Relaxed structures from a DFT study of these cases:
- a Ga dangling bond (backed by three N) with added F near the interface of SiO2 on GaN(1-100)
- a Ga dangling bond (backed by three N) near the interface of SiO2 on GaN(1-100)

They can include metastable forms and reference structures, such as a clean host or a free molecule. Learned potentials proposed many of the starting structures, and made any amorphous part.

A periodic cell (FGa80H4N80O70Si35, charge +1), relaxed in r2SCAN:
270
Lattice="12.7344 0 0 0 10.3688 0 -0.7418 0.9081 25.2844" pbc="T T T"
N 10.867 4.724 0.402
Ga 10.877 2.753 0.571
N 1.37 4.77 0.644
N 4.552 4.857 0.615
Ga 10.893 7.96 0.604
Ga 1.359 8.066 0.573
N 10.82 9.912 0.629
N 1.436 10.053 0.575
Ga 1.38 2.817 0.654
N 7.688 4.627 0.69
Ga 7.689 8.036 0.657
Ga 4.574 2.903 0.78
Ga 4.523 8.082 0.764
N 4.599 10.033 0.803
Ga 7.706 2.717 0.934
N 7.669 10.002 0.889
Ga 12.453 5.445 1.438
Ga 12.49 0.266 1.452
Ga 9.312 5.377 1.525
N 12.487 2.214 1.551
Ga 6.144 5.442 1.638
Ga 2.947 5.497 1.56
N 9.296 7.328 1.58
N 2.891 7.438 1.634
N 12.507 7.398 1.551
Ga 9.316 0.236 1.701
Ga 2.964 0.305 1.653
N 9.383 2.178 1.719
N 2.959 2.253 1.659
N 6.117 7.387 1.674
Ga 6.119 0.284 1.82
N 6.086 2.222 1.825
N 12.483 4.819 3.328
N 12.492 10.001 3.347
Ga 12.483 2.858 3.383
N 2.958 4.832 3.405
N 9.327 4.802 3.415
Ga 2.918 8.048 3.435
Ga 9.267 7.992 3.393
Ga 12.462 8.043 3.356
Ga 9.345 2.849 3.51
Ga 2.954 2.878 3.473
N 6.127 4.82 3.487
Ga 6.103 8.016 3.505
N 9.316 9.949 3.512
N 2.938 9.999 3.47
Ga 6.125 2.869 3.597
N 6.109 9.963 3.602
Ga 1.326 0.314 4.292
Ga 10.931 0.276 4.344
N 1.336 2.24 4.34
Ga 1.341 5.417 4.312
Ga 10.931 5.431 4.345
N 1.306 7.39 4.327
N 10.89 7.392 4.329
Ga 7.732 0.25 4.442
Ga 4.503 0.263 4.446
N 7.752 2.206 4.442
N 10.944 2.221 4.404
Ga 4.521 5.445 4.396
Ga 7.742 5.438 4.386
N 4.467 7.398 4.436
N 7.702 7.388 4.408
N 4.509 2.213 4.452
Ga 1.315 8.2 6.006
N 1.417 4.74 6.142
Ga 10.561 8.121 6.05
Ga 1.362 2.8 6.197
Ga 10.946 2.873 6.236
N 4.565 4.788 6.233
N 7.76 4.801 6.229
N 10.999 4.842 6.216
N 10.911 9.99 6.196
N 1.35 10.065 6.156
Ga 4.546 2.833 6.273
Ga 7.753 2.849 6.267
Ga 4.46 8.038 6.262
Ga 7.601 8.031 6.25
N 4.501 9.968 6.276
N 7.72 9.981 6.268
Ga 9.367 5.44 7.148
N 9.178 7.394 7.136
Ga 9.323 0.277 7.165
N 2.944 2.192 7.163
N 6.152 2.2 7.167
N 9.354 2.225 7.174
N 12.513 2.191 7.155
Ga 2.968 5.328 7.176
Ga -0.063 5.418 7.175
Ga 6.157 5.42 7.163
N 6.014 7.376 7.19
Ga 2.935 10.619 7.199
Ga 6.124 10.618 7.177
Ga 12.498 10.609 7.164
F 11.71 7.277 7.276
N 2.807 7.261 7.436
N 1.192 7.232 7.548
Ga -0.2 2.84 8.993
Ga 2.977 2.813 9.005
Ga 6.183 2.839 9.006
Ga 9.367 2.848 9.027
N -0.163 4.808 9.005
N 2.985 4.759 9.016
N 6.196 4.793 8.999
N 9.391 4.804 8.99
Ga 6.167 8.017 9.041
Ga 9.418 8.021 8.98
N -0.161 9.936 8.976
N 2.973 9.958 9.018
N 6.161 9.965 8.99
N 9.379 9.978 8.979
Ga 0.053 8.01 9.149
Ga 3.018 8.029 9.242
N 1.379 2.166 9.882
N 4.589 2.175 9.884
N 10.959 2.193 9.935
Ga 4.593 5.426 9.912
Ga 7.802 5.409 9.944
N 7.809 7.363 9.863
N 11.059 7.384 9.918
Ga 4.58 10.591 9.944
Ga 7.762 10.623 9.885
Ga 10.978 10.593 9.91
N 7.766 2.212 9.95
Ga 1.423 5.449 9.975
Ga 10.974 5.429 9.951
Ga 1.4 10.582 9.98
N 4.625 7.375 10.055
N 1.517 7.381 10.291
Ga 4.576 2.839 11.691
Ga 1.397 2.854 11.671
N 4.589 4.794 11.71
Ga 7.81 8.027 11.662
N 10.982 9.946 11.722
N 7.749 9.973 11.677
Ga 7.738 2.831 11.824
Ga 10.968 2.847 11.783
N 1.39 4.804 11.766
N 7.816 4.772 11.798
N 10.941 4.796 11.799
Ga 11.013 7.995 11.774
N 1.41 9.934 11.801
N 4.558 9.949 11.756
Ga 4.621 8.016 11.92
Ga 1.47 8.016 12.154
N 2.976 2.219 12.542
N -0.149 2.139 12.629
N 9.365 2.142 12.642
N 6.299 7.323 12.647
Ga 9.358 10.577 12.594
N 6.118 2.133 12.729
Ga 3.013 5.404 12.7
Ga 6.183 5.37 12.678
N 9.368 7.416 12.651
Ga -0.185 10.543 12.725
Ga 6.169 10.541 12.69
Ga -0.188 5.36 12.783
Ga 9.375 5.434 12.818
Ga 2.99 10.616 12.757
N -0.215 7.311 12.95
N 3.149 7.359 13.177
H 9.394 2.414 13.628
Si 2.915 2.853 14.192
O 2.91 4.439 14.198
O 6.017 4.397 14.2
O 6.133 9.529 14.208
O 9.206 9.77 14.189
H 2.919 10.262 14.229
Si 0.047 2.747 14.268
Si 5.783 2.825 14.343
O -0.187 4.328 14.281
Si 6.42 7.958 14.295
Si 9.261 8.175 14.268
O -0.204 9.603 14.293
O 9.467 5.011 14.587
Si 12.174 8.063 14.552
O 1.523 2.285 14.794
O 4.299 2.337 14.834
Si 3.684 7.466 14.95
O 7.881 7.595 14.913
O 5.265 7.07 14.995
O 10.631 7.74 14.974
O 11.661 1.898 15.062
O 6.703 2.125 15.43
O 3.726 8.912 15.718
O 0.2 7.365 15.783
O 2.896 6.434 15.901
Si 9.364 4.695 16.165
O 7.904 4.119 16.526
Si 11.374 2.276 16.607
O 10.384 3.519 16.597
Si 7.29 2.674 16.829
O 8.274 1.452 17.129
O 9.628 5.87 17.24
O 0.041 2.718 17.264
Si 3.914 9.177 17.324
O 10.798 1.016 17.433
Si 0.119 7.585 17.403
Si 2.813 6.421 17.534
O 0.408 9.169 17.577
O 2.804 10.306 17.673
O 1.268 6.594 17.977
O 3.65 7.725 18.013
O 5.305 9.651 18.029
O 6.308 2.902 18.073
Si 9.372 1.063 18.204
O 3.451 5.104 18.211
O 11.493 7.287 18.2
Si 1.439 9.999 18.491
Si 10.126 6.534 18.621
Si 0.431 2.513 18.817
O 9.033 10.017 18.824
O 0.81 0.974 19.082
O 1.642 3.478 19.124
O 8.944 7.503 19.14
O 9.404 2.24 19.32
O 4.147 2.768 19.367
Si 3.115 4 19.359
Si 5.734 2.537 19.528
Si 5.638 9.839 19.633
O 1.822 9.011 19.685
O 11.941 2.944 19.759
O 6.049 1.008 19.902
O 10.436 5.588 19.926
Si 8.554 8.885 19.852
O 6.942 8.961 20.068
Si 10.586 2.394 20.42
O 4.314 9.525 20.539
O 6.363 3.437 20.73
O 3.16 4.617 20.843
Si 2.906 8.753 20.831
O 10.881 0.906 20.949
O 3.255 7.195 20.885
O 8.154 5.338 21.146
O 5.471 5.855 21.223
O 9.416 9.081 21.23
Si 9.753 5.074 21.31
O 10.073 3.491 21.485
Si 6.675 4.805 21.525
Si 3.868 5.875 21.518
O 12.048 8.98 21.766
Si 10.704 9.907 21.786
O 2.063 9.135 22.151
O 10.328 5.763 22.699
Si 0.576 9.285 22.769
O 3.466 5.798 23.1
O 0.304 10.875 23.089
O 6.684 4.69 23.154
O 10.52 10.434 23.305
O 2.612 0.918 23.824
O 8.192 11.059 23.808
O 8.245 6.631 23.942
O 5.411 11.098 23.866
Si 9.852 6.48 24.075
O 5.612 6.838 24.127
O 0.527 8.428 24.139
Si 1.073 1.307 24.227
Si 6.878 5.866 24.234
Si 9.726 1.055 24.259
O 10.073 2.619 24.349
O 0.758 2.869 24.341
Si 4.019 6.639 24.346
O 10.422 7.94 24.339
H 6.974 8.761 24.433
Si 6.842 1.192 24.525
Si 4.014 1.33 24.473
O 4.066 2.924 24.525
O 3.454 8.12 24.491
O 6.945 2.763 24.657
H 0.661 6.019 24.962

A periodic cell (FGa80H4N80O70Si35, charge +1), relaxed in r2SCAN:
270
Lattice="12.7344 0 0 0 10.3688 0 -0.7418 0.9081 25.2844" pbc="T T T"
N 10.89 4.714 0.381
Ga 10.905 2.744 0.557
Ga 1.412 2.809 0.637
N 1.403 4.763 0.616
N 4.59 4.855 0.591
Ga 7.724 8.033 0.633
Ga 10.933 7.953 0.595
Ga 1.399 8.06 0.569
N 10.853 9.905 0.622
N 1.471 10.046 0.568
N 7.701 4.619 0.658
Ga 4.604 2.9 0.766
Ga 4.566 8.081 0.755
N 4.633 10.031 0.794
Ga 7.73 2.712 0.914
N 7.699 9.999 0.871
Ga 12.525 0.255 1.446
Ga 12.482 5.442 1.396
N 12.518 2.204 1.535
Ga 9.321 5.373 1.48
Ga 2.987 5.494 1.525
N 12.548 7.391 1.545
Ga 2.997 0.3 1.649
N 2.989 2.248 1.644
Ga 6.173 5.439 1.627
N 9.329 7.323 1.556
N 2.935 7.434 1.619
Ga 9.344 0.229 1.685
N 9.407 2.17 1.697
N 6.164 7.385 1.663
Ga 6.153 0.281 1.811
N 6.115 2.221 1.815
N 12.506 4.811 3.289
N 12.53 9.989 3.341
Ga 12.515 2.845 3.364
N 3.007 4.821 3.363
N 9.319 4.788 3.361
Ga 2.982 8.045 3.422
Ga 9.307 7.99 3.369
Ga 12.531 8.031 3.363
Ga 9.36 2.837 3.485
Ga 2.985 2.867 3.459
N 6.154 4.818 3.479
Ga 6.158 8.016 3.499
N 9.346 9.944 3.496
N 2.978 9.999 3.466
Ga 6.151 2.867 3.588
N 6.151 9.965 3.592
Ga 1.393 5.434 4.213
Ga 10.913 5.427 4.233
Ga 1.359 0.282 4.309
Ga 10.964 0.264 4.319
N 1.361 2.22 4.329
N 1.383 7.393 4.328
N 10.924 7.382 4.291
Ga 7.769 0.245 4.439
Ga 4.545 0.266 4.444
N 4.537 2.221 4.449
N 7.779 2.205 4.439
N 10.966 2.205 4.37
Ga 7.764 5.437 4.376
Ga 4.549 5.455 4.388
N 4.539 7.405 4.416
N 7.766 7.385 4.408
N 1.424 4.762 6.043
Ga 10.715 8.137 6.022
N 10.889 4.773 6.095
Ga 1.594 8.14 6.063
Ga 1.383 2.798 6.174
Ga 10.932 2.796 6.205
N 4.538 4.824 6.238
N 7.769 4.811 6.228
N 1.389 10.028 6.177
N 10.932 10.02 6.185
Ga 4.553 2.868 6.267
Ga 7.764 2.854 6.264
Ga 4.565 8.027 6.267
Ga 7.732 8.021 6.254
N 4.546 9.978 6.266
N 7.761 9.973 6.268
F 12.514 7.648 6.618
Ga 12.532 5.34 6.779
N 2.953 2.215 7.147
Ga 2.969 0.27 7.179
Ga 9.345 0.269 7.17
N -0.209 2.206 7.16
N 6.162 2.212 7.157
N 9.358 2.217 7.181
Ga 2.905 5.44 7.157
Ga 6.157 5.43 7.155
Ga 9.37 5.428 7.165
N 2.922 7.402 7.21
N 6.148 7.384 7.176
N 9.387 7.389 7.157
Ga -0.203 10.567 7.174
Ga 6.151 10.623 7.165
N 0.069 6.03 8.409
Ga 2.953 2.831 8.988
Ga 6.168 2.843 8.999
Ga 9.359 2.834 9.039
Ga -0.217 2.864 9.007
N 2.95 4.789 8.985
N 6.168 4.796 8.992
N 9.357 4.791 9.005
Ga 6.148 8.027 9.026
Ga 9.385 8.031 9.02
N -0.193 9.805 8.972
N 2.954 9.978 8.996
N 6.149 9.977 8.983
N 9.365 9.982 8.989
Ga 2.95 8.038 9.113
N -0.246 4.84 9.344
Ga -0.149 7.799 9.297
N 1.359 2.159 9.879
N 4.566 2.188 9.871
Ga 4.564 5.441 9.894
Ga 7.757 5.411 9.947
N 7.77 7.366 9.868
Ga 4.554 10.598 9.925
Ga 7.743 10.628 9.89
Ga 10.973 10.569 9.926
N 7.75 2.215 9.95
N 10.956 2.188 9.957
Ga 1.47 5.479 10.047
N 4.563 7.392 9.988
Ga 1.366 10.54 9.964
Ga 10.829 5.417 10.117
N 10.879 7.362 10.082
N 1.508 7.419 10.286
Ga 1.384 2.86 11.678
Ga 4.555 2.852 11.678
N 4.557 4.811 11.697
Ga 7.776 8.027 11.675
N 4.53 9.953 11.735
N 7.725 9.973 11.681
Ga 7.716 2.838 11.821
Ga 10.945 2.834 11.828
N 1.396 4.815 11.84
N 7.785 4.781 11.802
N 1.379 9.953 11.807
N 10.953 9.962 11.758
N 10.873 4.775 11.93
Ga 4.574 8.019 11.878
Ga 10.939 8.018 11.883
Ga 1.448 8.038 12.16
N 2.967 2.228 12.548
N 6.251 7.331 12.64
Ga 9.318 10.584 12.62
N 6.096 2.137 12.711
N 9.327 2.142 12.66
N -0.156 2.154 12.651
Ga 6.147 5.378 12.671
N 9.297 7.42 12.721
Ga 6.135 10.544 12.676
Ga -0.204 10.558 12.748
Ga 2.971 10.625 12.747
Ga -0.209 5.362 12.829
Ga 3.007 5.407 12.75
Ga 9.309 5.435 12.891
N -0.246 7.32 12.978
N 3.118 7.373 13.18
H 9.343 2.421 13.644
Si 2.93 2.844 14.208
O 2.967 4.43 14.244
O 6.002 4.398 14.191
O 6.084 9.54 14.198
O 9.157 9.789 14.221
H 2.906 10.26 14.216
Si 0.053 2.755 14.294
Si 5.785 2.822 14.328
O -0.176 4.335 14.331
Si 6.368 7.969 14.294
Si 9.202 8.194 14.321
O -0.228 9.613 14.315
O 9.381 5.01 14.649
Si 12.141 8.076 14.581
O 1.532 2.287 14.809
O 4.315 2.304 14.835
O 5.221 7.071 14.992
Si 3.647 7.486 14.952
O 7.815 7.622 14.956
O 10.591 7.767 15.003
O 11.659 1.897 15.07
O 6.754 2.143 15.387
O 3.706 8.929 15.725
O 0.161 7.373 15.81
O 2.849 6.46 15.903
Si 9.324 4.681 16.221
Si 11.352 2.264 16.612
O 10.347 3.494 16.606
O 7.875 4.112 16.631
Si 7.261 2.648 16.835
O 8.228 1.418 17.158
O 0.014 2.715 17.271
O 9.635 5.863 17.27
Si 3.906 9.183 17.331
O 10.772 0.998 17.425
Si 0.1 7.602 17.429
Si 2.789 6.43 17.538
O 0.401 9.186 17.589
O 2.803 10.317 17.688
O 6.207 2.835 18.023
O 1.248 6.608 17.997
O 3.636 7.729 18.013
O 5.3 9.646 18.036
Si 9.353 1.039 18.209
O 3.428 5.107 18.207
O 11.476 7.316 18.233
Si 1.435 10.014 18.502
Si 10.124 6.532 18.648
Si 0.411 2.523 18.824
O 9.043 9.987 18.831
O 0.813 0.991 19.093
O 1.604 3.511 19.128
O 8.928 7.478 19.174
O 9.386 2.214 19.326
O 4.098 2.754 19.374
Si 3.088 4.004 19.357
Si 5.688 2.523 19.51
Si 5.632 9.834 19.64
O 1.812 9.024 19.696
O 11.916 2.94 19.763
O 6.023 1.007 19.916
O 10.45 5.572 19.935
Si 8.55 8.872 19.87
O 6.939 8.966 20.082
Si 10.568 2.375 20.424
O 4.312 9.512 20.546
O 6.349 3.451 20.674
O 3.157 4.613 20.844
Si 2.903 8.744 20.828
O 3.244 7.184 20.857
O 10.881 0.89 20.95
O 8.157 5.329 21.135
O 5.471 5.862 21.199
O 9.418 9.068 21.245
Si 9.753 5.055 21.309
O 10.051 3.47 21.489
Si 6.67 4.803 21.493
Si 3.87 5.876 21.502
O 12.06 8.966 21.763
Si 10.714 9.89 21.788
O 2.075 9.11 22.159
O 10.347 5.745 22.688
Si 0.586 9.27 22.769
O 6.675 4.68 23.124
O 3.478 5.809 23.087
O 0.327 10.862 23.086
O 10.549 10.416 23.308
O 2.642 0.908 23.813
O 8.223 11.056 23.795
O 8.265 6.61 23.917
O 5.439 11.093 23.852
Si 9.872 6.468 24.06
O 5.639 6.844 24.093
O 0.537 8.413 24.139
Si 1.104 1.296 24.217
Si 6.89 5.855 24.203
Si 9.756 1.047 24.253
O 10.107 2.61 24.336
O 0.788 2.858 24.326
Si 4.05 6.645 24.326
O 10.441 7.926 24.33
H 7.011 8.759 24.41
Si 6.871 1.189 24.508
Si 4.043 1.323 24.462
O 4.094 2.918 24.512
O 3.488 8.126 24.481
O 6.973 2.761 24.636
H 0.695 6.006 24.932

A periodic cell (FGa80H4N80O70Si35, net moment 1 μB), relaxed in r2SCAN:
270
Lattice="12.7344 0 0 0 10.3688 0 -0.7418 0.9081 25.2844" pbc="T T T"
N 10.899 4.71 0.404
Ga 10.912 2.738 0.581
N 4.583 4.849 0.619
Ga 10.94 7.943 0.637
Ga 1.399 8.049 0.601
N 10.858 9.897 0.635
N 1.473 10.039 0.588
Ga 1.413 2.8 0.671
N 7.719 4.619 0.688
N 1.402 4.753 0.656
Ga 7.741 8.024 0.665
Ga 4.604 2.891 0.788
Ga 4.556 8.069 0.795
N 4.633 10.022 0.812
Ga 7.738 2.708 0.934
N 7.705 9.993 0.886
Ga 12.528 0.242 1.48
Ga 9.344 5.369 1.535
Ga 12.488 5.431 1.455
N 12.518 2.193 1.559
Ga 6.177 5.434 1.646
Ga 2.976 5.486 1.582
N 9.343 7.317 1.6
N 12.553 7.382 1.581
Ga 9.351 0.221 1.707
Ga 2.998 0.287 1.678
N 2.993 2.238 1.666
N 9.412 2.165 1.715
N 2.926 7.427 1.665
N 6.17 7.378 1.667
Ga 6.158 0.275 1.824
N 6.12 2.214 1.824
N 12.509 4.794 3.333
Ga 12.521 2.832 3.396
N 2.983 4.818 3.417
N 9.357 4.785 3.415
Ga 9.34 7.978 3.43
Ga 12.538 8.008 3.419
N 12.532 9.971 3.361
Ga 9.373 2.834 3.509
Ga 2.981 2.864 3.484
N 6.162 4.809 3.486
Ga 2.952 8.021 3.496
Ga 6.166 8.009 3.505
N 9.354 9.936 3.509
N 2.983 9.978 3.482
Ga 6.156 2.86 3.6
N 6.159 9.958 3.597
Ga 10.967 0.242 4.35
Ga 1.367 0.252 4.336
N 1.367 2.191 4.333
Ga 1.359 5.416 4.329
Ga 10.959 5.425 4.339
Ga 7.776 0.235 4.447
Ga 4.55 0.259 4.448
N 7.783 2.195 4.444
N 10.968 2.195 4.394
Ga 4.555 5.449 4.399
Ga 7.774 5.431 4.387
N 1.359 7.377 4.422
N 4.557 7.394 4.408
N 7.767 7.376 4.409
N 10.943 7.372 4.356
N 4.543 2.213 4.451
N 1.404 4.678 6.122
Ga 1.407 2.744 6.184
Ga 10.931 2.789 6.229
N 4.561 4.807 6.236
N 7.772 4.793 6.228
N 10.951 4.788 6.206
Ga 4.583 8.037 6.249
Ga 1.425 8.094 6.232
Ga 10.849 8.06 6.157
N 1.405 10.046 6.19
N 10.925 10.018 6.198
Ga 7.766 2.842 6.268
Ga 4.561 2.856 6.272
Ga 7.748 8.014 6.252
N 4.571 9.984 6.261
N 7.763 9.967 6.27
Ga 2.928 5.454 7.136
N 9.35 7.371 7.149
N -0.209 2.19 7.16
N 2.979 2.186 7.157
N 6.17 2.205 7.165
N 9.352 2.201 7.191
Ga -0.162 5.01 7.202
Ga 6.164 5.43 7.152
Ga 9.359 5.422 7.165
N 3.013 7.43 7.165
N 6.162 7.379 7.168
N 12.454 7.927 7.155
Ga -0.199 10.583 7.162
Ga 2.983 10.612 7.174
Ga 6.16 10.618 7.164
Ga 9.349 10.617 7.17
F 0.969 6.347 7.941
Ga -0.243 2.711 9.049
Ga 2.963 2.843 8.975
Ga 6.162 2.841 8.998
Ga 9.334 2.832 9.038
N 2.953 4.791 8.974
N 6.166 4.793 8.992
N 9.338 4.782 9.002
Ga 6.146 8.014 9.009
Ga 9.379 8.004 8.988
N -0.201 10.033 9.037
N 2.962 9.961 8.998
N 6.147 9.964 8.984
N 9.35 9.957 8.991
N 12.449 4.626 9.089
Ga 2.958 8.013 9.062
Ga -0.16 8.082 9.118
N 1.394 2.157 9.887
N 4.567 2.18 9.872
Ga 4.549 5.434 9.878
Ga 7.757 5.404 9.943
Ga 1.339 5.455 9.898
N 10.971 7.348 9.947
N 7.771 7.355 9.864
Ga 4.554 10.589 9.917
Ga 7.735 10.616 9.884
Ga 10.921 10.592 9.946
N 7.733 2.204 9.959
N 10.887 2.16 9.984
Ga 10.914 5.38 9.974
N 4.557 7.385 9.985
Ga 1.407 10.578 9.977
N 1.412 7.423 10.156
Ga 4.549 2.844 11.67
Ga 1.378 2.874 11.653
N 1.354 4.832 11.728
N 4.557 4.801 11.685
Ga 7.773 8.027 11.653
N 4.53 9.954 11.737
N 7.721 9.972 11.683
Ga 7.707 2.826 11.823
Ga 10.928 2.842 11.81
N 7.78 4.768 11.801
N 10.892 4.788 11.831
Ga 10.961 7.982 11.788
N 1.391 9.94 11.802
N 10.944 9.93 11.752
Ga 4.571 8.019 11.854
Ga 1.422 8.018 12.055
N 2.952 2.229 12.537
N -0.168 2.144 12.625
N 6.249 7.329 12.618
Ga 9.32 10.573 12.615
N 6.084 2.134 12.728
N 9.324 2.137 12.669
Ga 2.975 5.413 12.659
Ga 6.14 5.373 12.658
N 9.318 7.41 12.661
Ga -0.206 10.542 12.718
Ga 6.132 10.539 12.676
Ga 2.967 10.619 12.746
Ga -0.216 5.363 12.766
Ga 9.33 5.43 12.827
N -0.244 7.316 12.931
N 3.105 7.366 13.131
H 9.339 2.412 13.653
Si 2.896 2.868 14.178
O 5.997 4.405 14.191
O 2.885 4.455 14.168
O 6.096 9.53 14.201
O 9.156 9.764 14.211
H 2.919 10.289 14.224
Si 0.035 2.757 14.258
Si 5.758 2.834 14.334
O -0.197 4.338 14.273
Si 6.373 7.957 14.267
Si 9.216 8.168 14.271
O -0.234 9.609 14.295
Si 12.146 8.066 14.534
O 9.448 5.017 14.6
O 1.508 2.301 14.795
O 4.275 2.36 14.84
Si 3.637 7.469 14.906
O 7.828 7.585 14.904
O 5.215 7.067 14.963
O 10.601 7.74 14.961
O 11.648 1.914 15.063
O 6.686 2.141 15.425
O 3.69 8.908 15.7
O 0.166 7.37 15.773
O 2.855 6.441 15.873
Si 9.352 4.702 16.174
O 7.894 4.127 16.54
Si 11.366 2.287 16.606
O 10.376 3.53 16.613
Si 7.27 2.684 16.825
O 8.25 1.462 17.141
O 9.617 5.877 17.25
O 0.035 2.72 17.266
Si 3.902 9.166 17.302
O 10.782 1.027 17.428
Si 0.101 7.59 17.391
Si 2.79 6.418 17.505
O 0.404 9.171 17.574
O 2.803 10.301 17.67
O 1.248 6.594 17.961
O 3.635 7.714 17.991
O 5.297 9.633 18.012
O 6.281 2.919 18.063
Si 9.36 1.069 18.203
O 3.425 5.099 18.186
O 11.481 7.301 18.203
Si 1.438 9.996 18.488
Si 10.121 6.539 18.628
Si 0.427 2.511 18.817
O 9.033 10.016 18.816
O 0.812 0.972 19.078
O 1.633 3.479 19.136
O 8.937 7.503 19.15
O 9.396 2.234 19.331
O 4.137 2.781 19.377
Si 3.105 4.012 19.355
Si 5.726 2.547 19.523
Si 5.632 9.841 19.613
O 1.821 9.008 19.684
O 11.934 2.94 19.756
O 6.043 1.012 19.871
O 10.441 5.592 19.93
Si 8.554 8.892 19.854
O 6.94 8.973 20.061
Si 10.584 2.388 20.425
O 4.31 9.54 20.524
O 6.37 3.434 20.726
O 3.156 4.641 20.834
Si 2.909 8.759 20.829
O 10.89 0.902 20.949
O 3.281 7.207 20.88
O 8.165 5.331 21.15
O 5.483 5.849 21.215
O 9.424 9.086 21.226
Si 9.765 5.074 21.319
O 10.081 3.49 21.488
Si 6.685 4.799 21.529
Si 3.882 5.885 21.52
O 12.064 8.978 21.772
Si 10.718 9.903 21.791
O 2.071 9.13 22.151
O 10.354 5.763 22.699
Si 0.589 9.282 22.786
O 3.486 5.809 23.101
O 0.327 10.873 23.102
O 6.691 4.686 23.154
O 10.544 10.424 23.307
O 2.641 0.902 23.83
O 8.224 11.056 23.807
O 8.274 6.608 23.931
O 5.44 11.088 23.869
Si 9.881 6.47 24.089
O 5.638 6.834 24.123
Si 1.105 1.293 24.246
Si 6.902 5.859 24.239
O 0.548 8.426 24.154
Si 9.757 1.043 24.273
O 10.104 2.607 24.352
O 0.792 2.857 24.351
Si 4.046 6.638 24.358
O 10.445 7.931 24.355
H 7.052 8.746 24.442
Si 6.873 1.184 24.528
Si 4.043 1.314 24.486
O 4.091 2.91 24.53
O 3.481 8.118 24.51
O 6.972 2.756 24.652
H 0.692 6.002 24.975
